DFT results

r2SCAN+rVV10 run on pristine tantalum (110) substrate, surface Ta atom (bonded to 10 Ta, and to W and 2 Cl of the adsorbate; level with the adsorbate-free surface's top heavy atom) beside the adsorbed product of the step WCl4* → WCl3* + Cl* (earlier: WCl5 dissociates at its bond to Cl), coverage 0.81 per nm² (remark: the product may have lower forms) finished: shortest bond length Ta-Ta = 2.76 Å, longest bond length Ta-Ta = 3.48 Å, bond length Ta-W (to the adsorbate) = 2.57 Å, shortest bond length Ta-Cl (to the adsorbate) = 2.72 Å, longest bond length Ta-Cl (to the adsorbate) = 2.83 Å